Calculated properties

With DFT-r2SCAN, we obtain for a Ga atom (bonded to 4 O; 2.54 Å from the defect) at interstitial H (charge -1; as a hydroxyl; nearest metals Zn at 2.4 Å, Ga at 2.5 Å, In at 2.6 Å, In at 2.7 Å and Zn at 3.0 Å) in a-InGaZnO₄ model prepared by cooling at 3 K/ps (remark: such values missed their lab check; a learned potential made the glass; it may ionize in a larger cell; metals trap two of the electrons, and in HSE06 such forms are almost never as stable as charge +1; includes a lasting rearrangement of the glass) a ⁷¹Ga quadrupolar coupling constant C_Q of 19.9 MHz and a η_Q of 0.64.

Calculations on Cu(111) + 6.1 S/nm² (adsorbed on the bare surface) (periodic surface cell, 0.66 nm² in area) with r2SCAN+rVV10 yield a Q_Bader (mean, before modification) of surface Cu that ends up bonded to 1 added S of -0.03 e, a mean QTAIM (Bader) atomic charge of surface Cu in the modified surface, 1 added S attached of 0.19 e, a starting mean length of the surviving Cu–Cu back bonds at surface Cu to which 1 added S will be bonded of 2.513 angstrom and a mean Cu–Cu back-bond length after modification, intact back bonds of surface Cu bonded to 1 added S of 2.518 angstrom.

With PBE0-D3(BJ)/SMD//B3LYP-D4, we obtain for the aqueous cleavage of the Ge-O bond of GeF3-OGe(OH)3 (a cluster model of GeO2) by F⁻ (3 further explicit waters, etchant at 1 mol/L, associative path) (remark: this method missed its lab check; the change with temperature is unreliable) a lg(k/s⁻¹) per bond from Eyring theory at 80 °C and c(etchant) = 1 mol/L of 7.9.

Calculations on the point defect Sb_As in AlAs (growth conditions chosen to minimise the dopant's formation energy, chemical potentials of 0 eV (Sb) and -0.71 eV (As) referenced to the elements) with r2SCAN with HSE06 band edges (remark: the defect may not keep this charge in a larger cell; not checked against measurements) yield an E_f(q = +2, E_F = E_VBM) of 0.74 eV and an E_f(q = +1, E_F = E_VBM) of 0.36 eV.

Calculations on the band of the bend of OH bonded to Hf (mixed with the torsion of OH bonded to Si; Hf-O stretch of OH bonded to Hf; one mode per cell) at the reacting site after the step Hf-O-H* + HfCl4 → Hf-O-HfCl3* + HCl (earlier: HfCl4 binds at O-H and loses Cl as HCl, then H2O replaces the grafted group's Cl with OH, releasing HCl (three times)) on α-cristobalite SiO₂(101) slab bearing 4.9 single silanols (≡Si-OH) per square nanometer of surface (computational cell 1.6 nm² in area) with rev-vdW-DF2 (remark: not checked against measurements; the product may have lower forms) yield an IR intensity per cell with the field normal to the surface of 4.7 km/mol.

Calculations on dissociative electron ionisation of an isolated SrCl molecule (products: Sr, Cl⁺, 2 e⁻) with r2SCAN-D4//ωB97X-D3(BJ) (remark: not checked against measurements) yield an E_th (thermochemical, 0 K) of 17.64 eV.

With r2SCAN+rVV10, we obtain for one Co atom on free-standing pristine monolayer 1H-WSe₂, at 2% biaxial tension (remark: not checked against measurements; a trap on the path costs more to leave) a permeation barrier across the sheet, referenced to the landing site of 0.66 eV.

Calculations on the reaction [C2H3O2]* + Ru(EtCp)2 → EtCp* + [C2H3O2]Ru(EtCp)* (Ru(EtCp)2 = bis(ethylcyclopentadienyl)ruthenium) at a full inhibitor layer of acetic acid (bound by AcOH → C2H3O2* + ½ H2; 5.6 per nm²) on clean (100)-oriented TiN surface (lateral cell area 1.78 nm², under 10 Pa of gas) with transition-state theory on rev-vdW-DF2//r2SCAN+rVV10 (remark: not checked against measurements; from a constrained structure, not a true saddle; with estimated vibrations) yield a decadic logarithm of the rate coefficient in s⁻¹ for reaction out of the adsorbed state at 250 °C of -35.2.

With DFT-r2SCAN, we obtain for a free-standing [110] NW (diameter 0.81 nm) of CoSi (space group P2₁3, no. 198) (30 atoms per unit cell, composition Co₁₅Si₁₅) (remark: magnetic here, unlike the bulk, perhaps spuriously) a maximum atomic magnetic moment of 1.50 μB, a lowest site magnetic moment (largest moment taken as positive) of -0.06 μB and a summed site magnetic moments Σm_i per 30-atom cell of 12.02 μB.

Calculations on an In atom (bonded to 6 O; 3.95 Å from the defect) at an O vacancy (charge +2; the missing O was bonded to 3 Ga; nearest metals Ga at 2.5 Å, Ga at 2.6 Å, Ga at 2.8 Å, Zn at 3.5 Å and Ga at 3.6 Å) in amorphous InGaZnO_x (In/Ga/Zn molar ratio 1/2/1) with DFT-r2SCAN (remark: not checked against measurements; a learned potential made the glass; includes a lasting rearrangement of the glass; without the cell's charged background, about 0.2 eV higher per unit of positive charge; with the core hole its sign may differ) yield an In 1s binding energy shift in the initial-state approximation, relative to the In mean in the pristine film of 0.04 eV and an initial-state ΔBE(In 1s) vs. the same atom without the defect of -0.07 eV.

With rev-vdW-DF2, we obtain for SiH2Cl adsorbed on Si/Ti-terminated C54-TiSi2(131) (axes a < b < c) a minimum Si-Si bond length between adsorbate and surface of 2.48 angstrom, a smallest bond length between Si of the adsorbate and Ti of the surface of 2.72 angstrom, a smallest bond length between H of the adsorbate and Ti of the surface of 1.92 angstrom, a maximum Si-H bond length within the adsorbate of 1.65 angstrom and a length of the Si–Cl bond in the adsorbed state of 2.12 angstrom.

With LAK ΔSCF on r2SCAN geometries, we obtain for an O atom (neighbours Ga at 1.88 Å (which has 4 O), Ga at 1.89 Å (4 O), In at 2.27 Å (5 O); 2.92 Å from the defect) at an O vacancy holding one H (charge +1; as H on metal; the missing O was bonded to 2 In and 1 Ga; nearest metals Ga at 1.9 Å, In at 2.2 Å, In at 2.4 Å, Ga at 3.0 Å and Ga at 3.4 Å) in amorphous In-Ga oxide (In:Ga = 1:2) (remark: not checked against measurements; a learned potential made the glass; without the cell's charged background, about 0.2 eV higher per unit of positive charge) an O 1s BE shift vs. mean O BE of the defect-free film of 0.51 eV.

With ωB97M-V/C-PCM//B3LYP-D4, we obtain for the wet-chemical oxidation of the Ge-Ge bond in a GeF₃-GeH₃ cluster representing germanium by aqueous HO₂⁻ (3 more waters included explicitly, 1 mol dm⁻³ etchant, oxidation proceeds stepwise) (remark: this method missed its lab check) a ΔG for forming the fifth intermediate, an adduct, from the separate reactants at 25 °C of -9.8 kJ mol⁻¹, a Gibbs energy of the sixth transition state relative to the separated reactants (Ge-O forms, Ge-Ge breaks and Ge-O breaks, 25 °C) of -5.9 kJ/mol, a Gibbs energy of the sixth intermediate relative to the separated reactants (with the bond broken and nothing in its place, 25 °C) of -86.6 kJ/mol and a ΔG of the product complex vs. separated reactants (25 °C) of -453.5 kJ mol⁻¹.

Calculations on the band of the C-H stretch of CH3 bonded to N (the highest in wavenumber of 3 such; one mode per cell) at the reacting site after the step N-H* + HfCp(NMe2)3 → N-Hf(C5H5)(NMe2)2* + HNMe2 on NH₂/NH-terminated β-Si₃N₄(0001) (6.0 NH₂ nm⁻², 6.0 NH nm⁻²) (computational cell 1.5 nm² in area) with DFT-PBEsol (remark: not checked against measurements; the product may have lower forms) yield an IR intensity per cell with the field normal to the surface of 1.3 km/mol.

With r2SCAN + one-dimensional multiphonon theory with HSE06 coupling, we obtain for W on Hf's site in HfZrO4 (space group Pc) (net spin 3 μB at charge -1 and 2 μB at charge -2) (remark: one charge is never the lowest (negative U); from an extrapolated curve; such values missed their lab check badly, and real capture can be far faster) a σ_n (direct multiphonon, 300 K, q = -1) of 2e-18 cm².

Calculations on the isolated neutral La–Lu diatomic system (most stable electronic state found, E = 0 for the dissociated atoms) with scalar-relativistic ωB97M-V (remark: not checked against measurements) yield a V(r = 0.4 Å) of 8492.2 eV, a V(r = 0.45 Å) of 5840.7 eV, a V(r = 0.5 Å) of 4153.1 eV, a V(r = 0.6 Å) of 2251.6 eV, a V(r = 0.7 Å) of 1276.2 eV and a V(r = 0.8 Å) of 753.7 eV.

Calculations on a vacancy of Ge next to a vacancy of O in alpha-quartz GeO2 (space group P3121) (in its lowest form at each charge) with HSEsol (remark: not checked against measurements) yield a defect relaxation volume in charge state +1 at E_F = E_VBM of -19.5 Å^3 and a charge-state +1 relaxation volume, Fermi level pinned to the conduction band edge of -12.4 Å^3.

Calculations on HF adsorbed on a free monolayer of WS2 (coverage 0.72 per nm², intact) with ωB97M-V//r2SCAN+rVV10 (remark: not checked against measurements) yield an adsorption energy (negative if bound) of -0.13 eV.

With r2SCAN+rVV10//rev-vdW-DF2, we obtain for the reaction CH2C(C)C* → CHC(C)C* + H* on Ru(10-15) (remark: the same calculation in rev-vdW-DF2 missed its lab check) an E_a from the adsorbed reactant of 1.11 eV.

With r2SCAN with semicore states, we obtain for a Zn atom (bonded to 4 O at 1.94 to 2.02 Å) (the 3rd highest in coupling of 3 such) in amorphous In-Zn mixed oxide with a molar In-to-Zn ratio of 1:3 (no defects, quench #4) (remark: such values missed their lab check; a learned potential made the glass) a ⁶⁷Zn C_Q of 15.1 MHz.

With r2SCAN with semicore states, we obtain for an O atom (bonded to 1 In and 3 Zn at 1.95 to 2.19 Å) in amorphous InGaZnO_x (In/Ga/Zn molar ratio 4/2/3) (no defects, quench #6) (remark: such values missed their lab check; a learned potential made the glass) a ¹⁷O NMR quadrupolar coupling parameter C_Q of -1.14 MHz.

With PBE0-D3(BJ), we obtain for the gas-phase reaction Ta(NtBu)(OEt)3 → Ta(NtBu)(OEt)2 + OEt (remark: not checked against measurements) a bond dissociation enthalpy (BDE) at 298 K of 454.4 kJ mol⁻¹ and a reaction entropy at 298 K and 1 bar of 217 J/(mol K).

Calculations on substitutional Y on the N site (Y_N) in freestanding monolayer h-BN with rev-vdW-DF2 (remark: the same atoms are lower as another defect; a lower bound, as the guest's own compounds aren't counted; not checked against measurements) yield a formation energy of the neutral defect (B-rich, Y from hcp Y) of 6.93 eV and a formation energy of the neutral defect (N-rich, Y from hcp Y) of 9.48 eV.

Calculations on the CsCl-type NiAl(110) / 7 atomic planes of N-terminated rock-salt TaN(111) / CsCl-type NiAl(110) junction (listed from the bottom up, matched at 8:11:8 surface cells, strained by up to 2.4%, each crystal's close-packed rows turned from the last one's by 8° then 8°) with PBEsol + Landauer transport (remark: the same calculation in r2SCAN missed its lab check on sharp joins of pure metals; an idealized interface; a lower structure may exist) yield a resistance–area product (RA) of 6.10 fΩ m², an average electron reflection coefficient of 86.3 % and a Landauer G/A of 0.1414 ×10¹⁵ S/m².

With r2SCAN on HSE06 geometries, we obtain for the point defect Vac_Ti in rutile TiO₂ (charge -3, spin 1/2, about C1 symmetry, nucleus: Ti with 6 O at 1.75 to 2.14 Å, 1.98 Å from the atom with the most spin) (remark: this charge is never the stable one; the sign means little, as η is near 1) a quadrupole coupling constant eQV_zz/h for titanium-47 of 20.5 MHz.

With r2SCAN-D4//ωB97X-D3(BJ), we obtain for the gas-phase dissociative ionization e⁻ + PtS2 → PtS⁺ + S + 2 e⁻ (remark: not checked against measurements) an E_th (thermochemical, 0 K) of 13.27 eV.

Calculations on the reaction [C4H10N]* + Hf(NMe2)4 → NMe2* + [C4H10N]Hf(NMe2)3 (Hf(NMe2)4 = tetrakis(dimethylamido)hafnium) at a full inhibitor layer of butylamine (bound by BuNH2 → C4H10N* + ½ H2; 6.1 per nm²) on bare W(110) surface (lateral cell area 1.48 nm², under 10 Pa of gas) with transition-state theory on optB88-vdW//r2SCAN+rVV10 (remark: not checked against measurements; an inhibitor lifts off the surface, over an unknown barrier; from a constrained structure, not a true saddle; the final products' energy is unknown; with estimated vibrations) yield a log10 of the net rate per site in s⁻¹ at 150 °C, for this reaction in the absence of competing ones of -93.1, a log10 of the net rate per site in s⁻¹ at 250 °C, for this reaction in the absence of competing ones of -76.6 and a log10 of the net rate per site in s⁻¹ at 350 °C, for this reaction in the absence of competing ones of -65.4.

Calculations on HfCl4 adsorbed on Si(100)-(2×1), with one OH and one H on each dimer, and every OH on the same side of the row (1.18 nm² cell) with rev-vdW-DF2//r2SCAN+rVV10 (remark: not checked against measurements) yield a molecular E_ads, negative for exothermic adsorption of -1.05 eV.

Calculations on the reaction imidazole → N2C3H3* + H* (by N-H scission) on amorphous Al₂O₃ with 7.2 OH/nm² (lateral cell area 1.11 nm², under 10 Pa of gas) with transition-state theory on r2SCAN+rVV10 (remark: this method missed its lab check on sticking probabilities; one patch of a glass that a learned potential made; the product can fall back, so it assumes a further step that takes 1 s; the product is barely a minimum; the slab has a lower form; with estimated vibrations) yield a log10 of the net rate per site in s⁻¹ at 150 °C, for this reaction in the absence of competing ones of -21.0, a log10 of the net rate per site in s⁻¹ at 250 °C, for this reaction in the absence of competing ones of -17.3, a log10 of the net rate per site in s⁻¹ at 350 °C, for this reaction in the absence of competing ones of -16.1 and a log10 of the net rate per site in s⁻¹ at 450 °C, for this reaction in the absence of competing ones of -15.8.

Calculations on an In atom (bonded to 6 O at 2.08 to 2.24 Å) in amorphous In-Ga-Zn oxide (In:Ga:Zn = 2:1:2) (defect-free, quenched sample 3) with LAK on r2SCAN geometries (remark: such values missed their lab check, which had only other elements; a learned potential made the glass) yield a ¹¹⁵In quadrupole coupling C_Q (eQV_zz/h) of -146 MHz.

Calculations on P-doped 2H-WS₂ (P63/mmc, 6.25% of S sites substituted, 2.3×10²¹ cm⁻³) (layered bulk crystal, periodic neutral dopants, pristine r2SCAN+rVV10 cell, no SOC) with HSE06 on r2SCAN+rVV10 geometries (remark: not checked against measurements) yield a free-hole-to-acceptor ratio p/N_A of 1 and a calculated E_g (undoped host) of 1.576 eV.

Calculations on Ni2Ga3 (space group P-3m1) with RPBE + Boltzmann transport (remark: the same calculation in r2SCAN missed its lab check) yield an electrical resistivity due to phonon scattering at 373 K, current along a of 10.2 μΩ cm, a ρ_c(373 K), phonon-limited of 15.4 μΩ cm and an orientationally averaged phonon-limited resistivity at 373 K of 11.5 μΩ cm.